Computed values

When CaCu4P2 [R-3m] (+1% biaxial strain in (0001), no Poisson relaxation) is calculated with hybrid DFT (HSE06), the calculated E_g is 0.00 eV.
When barium hexafluoronickelate(IV) (BaNiF6) [R-3] is calculated with evGW0@r2SCAN, the calculated E_g is 6.09 eV.